Simulation summary

At the DFT (PBEsol) level, interstitial C at the Σ3 (111)[1-10] symmetric tilt grain boundary in bcc Mo (one C atom per 0.17 nm² of boundary, pulled along its normal at 0 K with the lateral lattice held, 30-site bicrystal 4.5 Å across at its narrowest with boundaries 14 Å apart) (remark: not checked against measurements) shows a last normal stress before it first gives way of 37.3 GPa. According to DFT (PBEsol), Tl substituting for Au at the Σ7 (321)[-111] symmetric tilt grain boundary in fcc Au (uniaxial tensile strain along the GB normal at 0 K with fixed transverse dimensions, one thallium atom per 0.32 nm² of GB, bicrystal of 44 sites, 5.1 Å wide at its narrowest, 12 Å between GBs) (remark: not checked against measurements) has a last normal stress before it first gives way of 6.2 GPa. At the DFT (PBEsol) level, Bi substituting for Al at the Σ7 (321)[-111] symmetric tilt grain boundary in fcc Al (uniaxial tensile strain along the GB normal at 0 K with fixed transverse dimensions, one bismuth atom per 0.30 nm² of GB, bicrystal of 52 sites, 4.9 Å wide at its narrowest, 14 Å between GBs) (remark: not checked against measurements) shows a last normal stress before it first gives way of 6.0 GPa.